Q: What does r²SCAN give for orthorhombic WReCoB$_2$ (space group Imm2, orthorhombic)?
A: The formation energy is -0.4 eV per atom.

Task: estimate the r²SCAN result for Y2W2C3 (space group C2/m).
Answer: formation energy -0.4 eV per atom

Q: What does r2SCAN+rVV10 give for inverse spinel MgGa$_2$O$_4$ (space group Imma, orthorhombic)?
A: The formation energy is -2.4 eV per atom.

Q: What does r²SCAN give for orthorhombic Er$_3$Ag$_2$Ga$_9$ (space group Immm, orthorhombic)?
A: The formation energy is -0.5 eV per atom.

Task: estimate the r2SCAN+rVV10 result for rhombohedral ZnAl$_{10}$O$_{16}$ (space group R3m, rhombohedral).
Answer: formation energy -3.2 eV per atom

Task: estimate the r2SCAN0 result for tetragonal Ba$_3$Mo$_2$O$_7$ (space group I4/mmm, tetragonal).
Answer: formation energy -2.7 eV per atom

Q: What does r2SCAN+rVV10 give for K2PdAs2 (space group Cmcm)?
A: The formation energy is -0.6 eV per atom.

Task: estimate the r²SCAN result for monoclinic Ag$_3$VO$_4$.
Answer: formation energy -1.3 eV per atom